DFT results

r2SCAN meta-GGA predicts that Li2CrTiS4 (P2/m, No. 10) has a net spin moment of 0.25 μB/atom.
r2SCAN meta-GGA predicts that CaCu2SiS4 (I-42m, No. 121) has a ΔHf of -1.00 eV per atom.
r²SCAN+rVV10 predicts that RbSrBr2Cl (Cmcm, No. 63) has an average volume per atom of 34.3 A^3/atom.
r2SCAN meta-GGA predicts that Cm2MoN4 (Fddd) has an E(VB) − E(VB−1) in the spin channel of the valence-band maximum of 0.00 eV.
r²SCAN+U gives CeUO4 (R-3m, No. 166) a ΔHf of -3.76 eV per atom.
r2SCAN meta-GGA gives YTi4Co5 (P4/mmm, No. 123) an average volume per atom of 14.4 A^3/atom.
r2SCAN meta-GGA gives Hf2NbAu (P4/mmm) (remark: metallic, and in good metals electrons carry most of the heat) a Pugh ratio (K/G) of 3.94, a longitudinal speed of sound of 3.74 km/s, a sound velocity vT (shear mode) of 1.63 km/s, a mean sound velocity vm of 1.84 km/s, a Debye temperature TD of 203 K and a minimum phonon thermal conductivity of 0.54 W/mK.
r2SCAN meta-GGA predicts that BiSc2O2 (I4/mmm, No. 139) has a C11 of 166 GPa, a C12 of 95.7 GPa, a C13 of 33.5 GPa, a C33 of 135 GPa, a C44 of 17.1 GPa and a C66 of 76.3 GPa.
r²SCAN+rVV10 predicts that C10H12O8 (P-1) has an electron effective mass along a of 3.4 m₀ and a me* at 12° from [011] of 15 m₀.
r2SCAN meta-GGA gives the 237Np Mössbauer spectrum of K4NaNp3O8 (R-3m) a Np isomer shift relative to NpAl2 of 3 mm/s.
r2SCAN meta-GGA gives TaFe6P4 (P-6m2) a Fermi-level DOS projected onto Ta 5d orbitals (per eV per Ta atom) of 0.60, a Fermi-level DOS projected onto Fe 3d orbitals (per eV per Fe atom) of 0.75 and a Fermi-level DOS projected onto P 3p orbitals (per eV per P atom) of 0.13.
r2SCAN meta-GGA predicts that TcPt3 (I4/mmm, No. 139) has a total DOS at the Fermi energy calculated with SOC of 0.66 per eV per atom.